Simulation summary

pyridine adsorbed on fluorinated wurtzite ZnO(10-10), with 11.9 F per nm², coverage 0.75 per nm², intact; r²SCAN+rVV10 (remark: the surface is metastable, as it has a lower form; a bond of the surface opens); shortest interfacial N-Zn bond, adsorbate N to substrate Zn 2.00 angstrom; largest change in C–N bond distance upon adsorption 0.010 angstrom
trisilylamine adsorbed on bare amorphous InGaZnO4, coverage 0.86 per nm², intact; r²SCAN+rVV10 (remark: one small patch, and a learned potential made the glass; at best metastable, as a reacted form is lower in r2SCAN+rVV10); shortest interfacial N-Zn bond, adsorbate N to substrate Zn 2.05 angstrom; shortest interfacial Si-O bond, adsorbate Si to substrate O 1.79 angstrom; largest change in Si–N bond distance upon adsorption 0.255 angstrom; largest change in Si–H bond distance upon adsorption 0.096 angstrom